{"formula": "KSnSO4F", "sg": "P-1", "xc": "r²SCAN+rVV10", "net magnetic moment μ [μ_B/atom]": 0.0}
{"formula": "Sn16In31VSe16", "sg": "P2", "xc": "r²SCAN+rVV10", "net magnetic moment μ [μ_B/atom]": 0.0}
{"formula": "YO4N", "sg": "Pcca", "xc": "r²SCAN+D4", "net magnetic moment μ [μ_B/atom]": 0.0}
{"formula": "V24ScBi7O72", "sg": "C2", "xc": "r2SCAN", "net magnetic moment μ [μ_B/atom]": 0.0}
{"formula": "ErCu2In", "sg": "Fm-3m", "xc": "r2SCAN", "remark": "4f moments left out", "net magnetic moment μ [μ_B/atom]": 0.0}
{"formula": "WSi8As7S8", "sg": "P1", "xc": "r²SCAN+rVV10", "net magnetic moment μ [μ_B/atom]": 0.0}
{"formula": "BaCs4Cl6", "sg": "R-3c", "xc": "r2SCAN", "net magnetic moment μ [μ_B/atom]": 0.0}
{"formula": "CdGa4As4Se", "sg": "R3m", "xc": "r²SCAN+rVV10", "net magnetic moment μ [μ_B/atom]": 0.0}
{"formula": "LaFeGe", "sg": "P-1", "xc": "r2SCAN", "net magnetic moment μ [μ_B/atom]": 0.0}
{"formula": "In4HgTe3", "sg": "P-3m1", "xc": "r²SCAN+rVV10", "net magnetic moment μ [μ_B/atom]": 0.0}
{"formula": "hexagonal Al2BaO4", "sg": "P63", "xc": "r2SCAN", "net magnetic moment μ [μ_B/atom]": 0.0}
{"formula": "A15 Nb3Si", "sg": "Pm-3n", "xc": "LDA", "net magnetic moment μ [μ_B/atom]": 0.0}
{"formula": "ZnV2C", "sg": "P63/mmc", "xc": "r2SCAN", "net magnetic moment μ [μ_B/atom]": 0.0}
{"formula": "D022 Ni3Ta", "sg": "I4/mmm", "xc": "r2SCAN", "net magnetic moment μ [μ_B/atom]": 0.0}
{"formula": "NaSbTe2", "sg": "R-3m", "xc": "r²SCAN+rVV10", "net magnetic moment μ [μ_B/atom]": 0.0}
{"formula": "YK3Si2O7", "sg": "P63/mcm", "xc": "r2SCAN", "net magnetic moment μ [μ_B/atom]": 0.0}